Calculated properties

With PBEsol + Landauer transport, we obtain for N impurity at the Σ27 (115)/[1-10] symmetric tilt grain boundary in fcc Cu (interstitial site, solute coverage 3.01 atoms/nm²) (remark: the same calculation in r2SCAN missed its lab check on pure metals' clean boundaries; may depend on the cell's size; may not be converged) a specific resistance added to the clean boundary's of 0.26 fΩ m², a specific resistance of 0.381 fΩ m², a mean electron reflection probability of 30.1 % and a Landauer conductance per area of 0.7908 ×10¹⁵ S/m².
Calculations on the reaction Ru(EtCp)(dmpd)* → Ru(cyclo[C(CHCH3)CHCHCHCH])(dmpd)* + H* on Ru(0001) precovered with 7.5 CO per nm² (1.59 nm² cell, dmpd: 2,4-dimethylpentadienyl) with harmonic transition-state theory on optB88-vdW//rev-vdW-DF2 (remark: the same calculation in rev-vdW-DF2 missed its lab check on clean surfaces' barriers; may be too fast, as any rise to the separated fragments isn't counted) yield a log10 of the forward rate constant in s⁻¹ (200 °C) of 9.3, a log10 of the forward rate constant in s⁻¹ (300 °C) of 10.0 and a log10 of the forward rate constant in s⁻¹ (400 °C) of 10.6.
With r2SCAN+rVV10, we obtain for single layer SnGeTe2 of SnS type (upper: Ge and Te, lower: Sn and Te) (uniform switching path, fixed lattice constants, at the barrier top) (remark: not checked against measurements) a shortest Sn-Te distance (Sn with 5 neighbors) of 2.87 Å, a longest Sn-Te distance (Sn with 5 neighbors) of 3.26 Å, a shortest Ge-Te distance (Ge with 5 neighbors) of 2.71 Å and a longest Ge-Te distance (Ge with 5 neighbors) of 3.43 Å.
With HSE06, we obtain for a technetium substitutional on magnesium in rock-salt magnesia (charge +2, spin 3/2, about Oh symmetry, nucleus: Tc with 6 O at 2.02 Å, part of the defect and with the most spin) (remark: transition-metal guests' couplings missed their lab check; the orbital term is left out, and may be large) a principal ⁹⁹Tc hyperfine value (smallest in size) of -340 MHz, a principal ⁹⁹Tc hyperfine value (middle in size) of -340 MHz, a principal ⁹⁹Tc hyperfine value (largest in size) of -340 MHz and a core-polarization part of the isotropic ⁹⁹Tc hyperfine coupling of -78.0 MHz.